Calculated properties

Calculations on cubic Ru2Si (Fm-3m, no. 225) (P = 12 GPa) with LDA yield a lowest optical phonon at the zone centre (negative if imaginary) of 216.3 cm⁻¹. Calculations on rhombohedral Al2Cu3Ge (R-3m, no. 166) with PBEsol yield a lowest optical phonon at the zone centre (negative if imaginary) of -55.31 cm⁻¹. With BEEF-vdW, we obtain for Ag2WTe4 (I-42m) a hole mass (harmonic mean over directions) of 0.574 m_e, a shear modulus (Hill average) of 8.34 GPa, a Young's modulus (Hill average) of 20.22 GPa, an elastic constant C11 of 39.35 GPa and an elastic constant C12 of 6.71 GPa. Calculations on trigonal ordered In0.25Ga0.75P0.75Sb0.25 (P3m1, no. 156) ((11-20)-plane biaxial strain: +1.6%) with AM05 yield an energy relative to the unstrained cell of 4.734 meV/atom and a mean in-plane stress, positive in tension of 2.147 GPa. With LDA, we obtain for MgCdHgSnO4 (Cm) a density of states within about 0.2 eV of the Fermi level of 0.113 states/eV per atom. With HSE06+BSE, we obtain for Ba2MgB2O6 (R-3m) a binding energy of the lowest direct exciton of 0.646 eV and a refractive index at 589 nm with excitons of 1.898. Calculations on tetragonal AgBa2CCo (P4/mmm, no. 123) with HSE12s+SOC yield a computed band gap of 0.0 eV. With PBEsol, we obtain for tetragonal ordered Ba0.8Sr0.2O (I4/m, no. 87) ([110]–[001] shear strain: +1.12%) a static dielectric constant of 90.